Calculated properties

PBEsol ΔSCF on r2SCAN+rVV10 geometries run on α-cristobalite SiO2(101) surface with 4.9 single silanol groups per nm², C atom (in C4H10AlO4; bonded to 2 H, O and Al) of the adsorbed product of the step O-AlMe(OiPr)* + O3 → O-Al(OiPr)(CH2-OOOH)* (earlier: AlMe2(OiPr) monomer binds at O-H and loses Me as CH4), adsorbed at a surface density of 0.61 × 10¹⁴ per cm² (remark: its lab check passed, but had no case like this; the product may have lower forms) finished: core-level C 1s binding energy (from the vacuum level of the adsorbate-free surface, calibrated to one measured line) = 291.09 eV
PBEsol ΔSCF on r2SCAN+rVV10 geometries run on gaseous (di-sec-butylamino)silane (SiH3(NsBu2)), C atom (bonded to 3 H and C; C-C 1.53 Å; one of 2 alike), single molecule in vacuum finished: core-level C 1s binding energy (from the vacuum level, calibrated to one measured line) = 290.14 eV, core-level C 1s binding-energy shift (relative to C bonded to 4 H in gaseous CH4) = -0.70 eV
PBEsol ΔSCF on r2SCAN+rVV10 geometries run on bare Mo(110) slab, C atom (bonded to H and 2 C, and to 2 Mo of the surface) of intact adsorbed hexafluoroacetylacetone (enol), adsorbed at a surface density of 0.89 × 10¹⁴ per cm² (remark: its lab check passed, but had no case like this) finished: core-level C 1s binding energy (from the Fermi level, calibrated to one measured line) = 284.64 eV
r2SCAN ΔSCF on r2SCAN+rVV10 geometries run on β-Si3N4(0001) with 6.0 OH and 6.0 NH per nm², C atom (in C3H9Si; bonded to 3 H and Si; one of 3 alike) of the adsorbed product of the step O-H* + SiMe3(NMe2) → O-SiMe3* + HNMe2, coverage 0.67 per nm² (remark: its lab check passed, but had no case like this; the surface is metastable, as it has a lower form; the product may have lower forms) finished: core-level C 1s binding energy (from the vacuum level of the adsorbate-free surface, calibrated to one measured line) = 289.65 eV
RPBE ΔSCF on r2SCAN+rVV10 geometries run on bare Ru(0001), C atom (in C2H6Si; bonded to 3 H and Si) of the adsorbed product of the step SiMe3* → SiMe2* + Me* (earlier: SiMe3(NMe2) dissociates at its bond to NMe2), coverage 0.99 per nm² (remark: its lab check passed, but had no case like this; the product may have lower forms) finished: core-level C 1s binding energy (from the Fermi level, calibrated to one measured line) = 283.95 eV
PBEsol ΔSCF on r2SCAN+rVV10 geometries run on bare Ir(111) slab, C atom (bonded to O and 2 C, and to Ir of the surface; C-O 1.40 Å, C-C 1.49 to 1.51 Å, C-surface Ir 2.18 Å) of intact adsorbed acetylacetone (enol), adsorbed at a surface density of 0.98 × 10¹⁴ per cm² (remark: its lab check passed, but had no case like this) finished: core-level C 1s binding energy (from the Fermi level, calibrated to one measured line) = 285.30 eV
RPBE ΔSCF on r2SCAN+rVV10 geometries run on bare RuAl (110) substrate, C atom (in C3H9OSi; bonded to 3 H and Si; one of 3 alike) of reacted SiMe3(OMe) (split into C3H9OSi (on Al and Ru) and CH3 (on Al and Ru)), adsorbed at a surface density of 1.00 × 10¹⁴ per cm² (remark: its lab check passed, but had no case like this; other products may be lower; the hole is probably overscreened in this small cell) finished: core-level C 1s binding energy (from the Fermi level, calibrated to one measured line) = 284.32 eV
r2SCAN ΔSCF on r2SCAN+rVV10 geometries run on hydroxylated (-111) surface of monoclinic HfO2 with 2.3 terminal and 2.3 bridging OH groups per nm², C atom (bonded to 3 H and O; one of 3 alike) of intact adsorbed SiPh(OMe)3, adsorbed at a surface density of 0.76 × 10¹⁴ per cm² (remark: its lab check passed, but had no case like this) finished: core-level C 1s binding energy (from the vacuum level of the adsorbate-free surface, calibrated to one measured line) = 291.19 eV
RPBE ΔSCF on r2SCAN+rVV10 geometries run on clean C54-TiSi2(001) slab, C atom (bonded to 3 H and Al, and to Ti of the surface) of intact adsorbed AlMe2Cl, adsorbed at a surface density of 0.64 × 10¹⁴ per cm² (remark: its lab check passed, but had no case like this; the thin slab distorts; the surface is metastable, as it has a lower form; at best metastable, as a reacted form is lower) finished: core-level C 1s binding energy (from the Fermi level, calibrated to one measured line) = 284.14 eV
r2SCAN ΔSCF on r2SCAN+rVV10 geometries run on hydroxylated α-Al2O3(0001), with 15.3 bridging OH per nm², C atom (in C2H5Zn; bonded to 2 H, C and Zn) of the adsorbed product of the step O-H* + ZnEt2 → O-ZnEt* + C2H6, coverage 0.73 per nm² (remark: its lab check passed, but had no case like this; the product may have lower forms) finished: core-level C 1s binding energy (from the vacuum level of the adsorbate-free surface, calibrated to one measured line) = 287.94 eV
HSE06 ΔSCF on r2SCAN+rVV10 geometries run on Si(100)-(2×1), with one NH2 and one H on each dimer, and every NH2 on the same side of the row, C atom (in C2H4O2; bonded to 2 O and C, and to Si of the surface) of reacted acetic acid (inserted into a surface Si-Si bond), coverage 0.85 per nm² (remark: other products may be lower) finished: core-level C 1s binding energy (from the vacuum level of the adsorbate-free surface, calibrated to one measured line) = 291.46 eV
RPBE ΔSCF on r2SCAN+rVV10 geometries run on Si-terminated bare CoSi2(111) surface (outermost trilayer Si-Co-Si), C atom (bonded to 3 H and C; one of 3 alike) of intact adsorbed tBuNH2, adsorbed at a surface density of 0.91 × 10¹⁴ per cm² (remark: its lab check passed, but had no case like this; the hole is probably overscreened in this small cell) finished: core-level C 1s binding energy (from the Fermi level, calibrated to one measured line) = 285.06 eV
RPBE ΔSCF on r2SCAN+rVV10 geometries run on bare TiN (100) substrate, C atom (in C3H9Si; bonded to 3 H and Si; one of 3 alike) of the adsorbed product of the step SiMe3(NMe2) → SiMe3* + NMe2*, adsorbed at a surface density of 0.86 × 10¹⁴ per cm² (remark: its lab check passed, but had no case like this; the product may have lower forms; the hole is probably overscreened in this small cell) finished: core-level C 1s binding energy (from the Fermi level, calibrated to one measured line) = 285.28 eV
PBEsol ΔSCF on r2SCAN+rVV10 geometries run on bare NiSi(010), in the setting Pnma, whose b is the shortest axis, C atom (in C2H5; bonded to 2 H and C, and to Si of the surface) of reacted AlEt3 (split into C4H10Al (on Ni) and C2H5 (on Si)), coverage 0.89 per nm² (remark: its lab check passed, but had no case like this; the thin slab distorts; the surface is metastable, as it has a lower form; other products may be lower) finished: core-level C 1s binding energy (from the Fermi level, calibrated to one measured line) = 283.91 eV
HSE06 ΔSCF on r2SCAN+rVV10 geometries run on bare Ge(100), with buckled dimers (p(2×2)), C atom (in C2H5; bonded to 2 H and C, and to Ge of the surface) of reacted ZnEt2 (split into C2H5Zn (on Ge) and C2H5 (on Ge)), coverage 0.78 per nm² (remark: its lab check passed, but had no case like this; other products may be lower) finished: core-level C 1s binding energy (from the vacuum level of the adsorbate-free surface, calibrated to one measured line) = 288.90 eV